PBEsol predicts that Hf replacing Ta (Hf(Ta)) in Pd2Ta [Immm, orthorhombic] (1 in 9) has an electronic density of states near the Fermi level (within about 0.4 eV) of 0.587 states/eV per atom.

PBEsol gives a neutral vacant Sc site (Va(Sc)) in ScY3O [Pm-3m, cubic] (35-atom cell, from the pure elements) a formation enthalpy of 1.54 eV.

PBEsol predicts that ZnMgSi2O6 [C2/c, monoclinic] has an atomic volume of 10.9 Å^3/atom.

HSE06@PBE predicts that the chalcopyrite GaAgS2(110) surface (8.0 Å film) has an EA of 3.89 eV.

PBEsol predicts that In substituting for Fe in ε-FeSi [P213] (1 in 16) (remark: doubtful: the moment doesn't fit the electron count, so bands are partly filled on this k-mesh) has a calculated HOMO-LUMO energy gap ΔE_HL of 0.000 eV.

PBEsol gives a (100) surface slab of CoScC2 (about 12 Å thick, with Ni for the outermost Co) an avg. NN distance r_NN of 1.731 Å, a thickness d from the bottommost to the topmost atom of 10.05 Å and a substituent–host nearest-neighbor distance in the film of 1.982 Å.

PBEsol gives a neutral Te self-interstitial (Te(i)) in PdLi2TeO6 [R3, rhombohedral] (40-atom cell) a calculated largest eigenvalue gap in the neighborhood of the Fermi level of 0.718 eV and a calculated HOMO-LUMO energy gap ΔE_HL of 0.718 eV.

r2SCAN+rVV10 gives Cu substituting for Co in W2RhCo [I4/mmm] (1 in 8) an electronic density of states near the Fermi level (within about 0.4 eV) of 0.551 states/eV per atom.

PBEsol+DMFT predicts that Cu3Co4CaO12 [Im-3, cubic] has a largest paramagnetic-state d-shell local moment at long times of 0.580 μ_B and a maximum instantaneous local moment of a d shell of 1.467 μ_B.

r2SCAN gives the (100) surface of LaRuNAs [P4/nmm] (4.0 Å film) an electronic density of states near the Fermi level (within about 0.2 eV) of 0.626 states/eV per atom.

r2SCAN+SOC gives MoNbSe3Te [P-3m1, trigonal] an electronic density of states near the Fermi level (within about 0.4 eV) of 0.421 states/eV per atom.

PBEsol predicts that the Sc4Mg5(110) surface [I4/mmm, tetragonal] (13.3 Å film) has a workfunction of 3.37 eV.